Simulation summary

Si(111), with one H on each top Si atom, then modified (added H: 1.7 per nm²), recoil ejection of SiH from the surface, SiH with 3 Si-Si bonds to the surface given a translational kick straight out along the normal, its Si starting 1.50 Å under the highest atom, in a 1.15 nm² cell at 0 K by r2SCAN meta-GGA (remark: this method missed its lab check on differences between elements' cohesive energies) => frozen-atom removal energy (to take neutral SiH far away with every atom frozen) 7.24 eV